DFT results

- MoTe2O7 (P2_1/c, monoclinic): HSE06 calculated energy band gap 4.04 eV
- ferberite (FeWO4) (P2/c): r2SCAN+U+rVV10 calculated energy band gap 1.76 eV